Calculated properties

Crystal  Symmetry  System  Method  Remark  Energy to exchange two nearby atoms [eV]
RhZn  Pm-3m  Rh and Zn on each other's sites, charge: 0  DFT (r2SCAN)  -  1.32
half-Heusler NbIrSn  -  Nb_Sn + Sn_Nb antisite pair, charge: 0  DFT (r2SCAN)  -  2.62
calcium monoaluminate  P21/m  Al_Ca + Ca_Al antisite pair, charge: 0  DFT (r2SCAN)  -  4.54
C34H18O20Sr5  P-1  C_O + O_C antisite pair, charge: 0  r²SCAN+rVV10  ends as another defect, in which an exchanged atom lies far from the site that it was given  3.00
FeGe  C2/m  Fe and Ge on each other's sites, charge: 0  DFT (r2SCAN)  -  1.51
Zr3Ti2Ga3  P63/mcm  Ti_Zr + Zr_Ti antisite pair, charge: 0  DFT (r2SCAN)  -  0.52
molybdenum(III) sulfide  P21/m  Mo_S + S_Mo antisite pair, charge: 0  DFT (r2SCAN)  -  6.06
Cu12As4S13  I-43m  As_Cu + Cu_As antisite pair, charge: 0  DFT (r2SCAN)  ends as another defect, in which an exchanged atom lies far from the site that it was given  1.07